Simulation summary

## Ta₂PbKO₆ (space group Fm-3m, #225), +2% uniaxial strain parallel to [110]
OFR2 results
density of states within about 0.2 eV of the Fermi level: 0.246 states/eV per atom

## CdHg₂Te₃ (space group I4/mmm, #139)
PBEsol results
density of states within about 0.2 eV of the Fermi level: 0.508 states/eV per atom

## Mo₄Co₂Ta₃ (space group P-3m1, #164), lattice fixed to that of Ta₃W₂Mo₄
optPBE-vdW results
density of states within about 0.2 eV of the Fermi level: 1.037 states/eV per atom
spin polarisation near the Fermi level: 17.02 %
largest spin moment on one atom: 1.404 μB

## Ni₅Rh₄Ru (space group P3m1, #156), biaxially strained by +2.25% in the (0001) plane
r²SCAN-L results
density of states within about 0.2 eV of the Fermi level: 1.613 states/eV per atom
spin polarisation near the Fermi level: -34.59 %
largest spin moment on one atom: 0.798 μB

## Nb2CSe2 (space group R-3m)
MN12-L results
density of states within about 0.2 eV of the Fermi level: 0.206 states/eV per atom

## CaAuBi (space group P63mc), +1.5% biaxial strain in the (0001) plane
HSE06 results
density of states within about 0.2 eV of the Fermi level: 0.042 states/eV per atom

## Al₂Cd₅ (space group I4/mmm, #139), under an applied pressure of 2.5 GPa
PBEsol results
density of states within about 0.2 eV of the Fermi level: 0.315 states/eV per atom

## AlIn₂TiO₆ (space group R3, #146), biaxially strained by -2% in the (0001) plane
r²SCAN results
density of states within about 0.2 eV of the Fermi level: 0.451 states/eV per atom
spin polarisation near the Fermi level: 95.67 %
largest spin moment on one atom: 0.803 μB
energy relative to the unstrained cell: 11.77 meV/atom
mean in-plane stress, positive in tension: -8.326 GPa

## Ta₂BSe₂ (space group R-3m, #166)
optB88-vdW results
density of states within about 0.2 eV of the Fermi level: 0.336 states/eV per atom

## CePt2Al3 (space group P6/mmm)
PBEsol results
density of states within about 0.2 eV of the Fermi level: 0.988 states/eV per atom

## Mn5CuGe2 (space group Amm2), -3% uniaxial strain along [010], other dimensions held
r²SCAN results
density of states within about 0.2 eV of the Fermi level: 0.622 states/eV per atom
spin polarisation near the Fermi level: -28.61 %
largest spin moment on one atom: 3.338 μB
energy relative to the unstrained cell: 24.37 meV/atom
uniaxial stress, positive in tension: -8.147 GPa

## Ti4N5 (space group I4/m), +5.4% shear strain between [110] and [001]
PBEsol results
density of states within about 0.2 eV of the Fermi level: 0.224 states/eV per atom
energy relative to the unstrained cell: 14.86 meV/atom
shear stress: 8.773 GPa

## hafnium nitride (space group P6₃/mmc, #194), -2.25% uniaxial strain parallel to [0001]
MS-PBEl results
density of states within about 0.2 eV of the Fermi level: 0.229 states/eV per atom
energy relative to the unstrained cell: 10.32 meV/atom
uniaxial stress, positive in tension: -12.64 GPa

## CoMn₄Ta₅ (space group P4/mmm, #123)
PBEsol results
density of states within about 0.2 eV of the Fermi level: 0.411 states/eV per atom
spin polarisation near the Fermi level: 16.54 %
shear modulus (Hill average): 101.7 GPa
Young's modulus (Hill average): 268.7 GPa
elastic constant C11: 449.3 GPa
elastic constant C12: 147.0 GPa

## Co2NiCu (space group P21/m), +3% uniaxial strain along [100]
r²SCAN results
density of states within about 0.2 eV of the Fermi level: 0.918 states/eV per atom
spin polarisation near the Fermi level: -67.60 %
largest spin moment on one atom: 1.995 μB
energy relative to the unstrained cell: 6.783 meV/atom
uniaxial stress, positive in tension: 6.114 GPa

## Cu₃Sr₂O₅ (space group Immm, #71), biaxially strained by -0.75% in the (001) plane
r²SCAN results
density of states within about 0.2 eV of the Fermi level: 0.372 states/eV per atom
mean in-plane stress, positive in tension: -1.676 GPa

## CsCl-type InRh, +1% biaxial strain parallel to (110), zero out-of-plane strain
PBEsol results
density of states within about 0.2 eV of the Fermi level: 0.618 states/eV per atom
mean Fermi velocity: 3.761 10⁵ m/s
energy relative to the unstrained cell: 3.566 meV/atom
mean in-plane stress, positive in tension: 3.623 GPa

## Ni₃PtFe₃Mn (space group Imm2, #44), +1% biaxial strain parallel to (001), zero out-of-plane strain
PBEsol results
density of states within about 0.2 eV of the Fermi level: 1.003 states/eV per atom
spin polarisation near the Fermi level: -3.98 %
largest spin moment on one atom: 2.791 μB
energy relative to the unstrained cell: 2.793 meV/atom
mean in-plane stress, positive in tension: 3.618 GPa

## AsTe2 (space group R-3m), on the lattice of AsSe2
optB86b-vdW results
density of states within about 0.2 eV of the Fermi level: 0.517 states/eV per atom

## W2Mo2CrN5 (space group P3m1), +0.75% uniaxial strain along [0001]
r²SCAN results
density of states within about 0.2 eV of the Fermi level: 0.655 states/eV per atom
energy relative to the unstrained cell: 1.160 meV/atom
uniaxial stress, positive in tension: 5.035 GPa

## SnCo (space group Pm-3m, #221)
M06-SX results
density of states within about 0.2 eV of the Fermi level: 0.243 states/eV per atom
spin polarisation near the Fermi level: 13.29 %
largest spin moment on one atom: 1.465 μB

## HfNbSe2Te2 (space group C2/m), +1% biaxial strain in the (100) plane
vdW-DF-cx results
density of states within about 0.2 eV of the Fermi level: 0.521 states/eV per atom

## RhCo (space group P4/nmm, #129)
LDA results
remark: doubtful
density of states within about 0.2 eV of the Fermi level: 1.320 states/eV per atom

## Hf₃S₄Te₂ (space group P3m1, #156)
r²SCAN+D3(BJ) results
density of states within about 0.2 eV of the Fermi level: 0.191 states/eV per atom